DFT results

H-terminated Si(100)-(2×1) (one H per dimer atom), etch step F2(g) → F (on the site's neighbour Si) + F (on the site's neighbour Si), with the surface's Si-Si and As-Si parted (the first reaction of F2 near the Si-Si back bond of (*Si)2(*SiH)SiH; doped with As; As in place of a subsurface Si, two bonds from the site), 1.18 nm² surface cell by r2SCAN+rVV10 (remark: for very heavy doping, and the dopant's effect is uncertain by about 0.1 eV) → Δμ$_⊥$ per cell (initial surface → adsorbed products, outward positive) -0.32 e Å
α-cristobalite SiO$_2$(101) with a single-silanol density of 4.9 nm⁻², reaction O-Ga(NMe2)2* + NH3 → O-Ga(NH2)(NMe2)* + HNMe2 (co-reactant's ligand exchange; following O-H* + Ga(NMe2)3 → O-Ga(NMe2)2* + HNMe2; the grafted Ga is bonded to one O and one OH of the surface), 1.63 nm² supercell by r2SCAN+rVV10 (remark: the saddle covers only a later part of the step) → Δμ$_⊥$ per cell (TS minus unreacted surface, positive toward vacuum) 0.39 e Å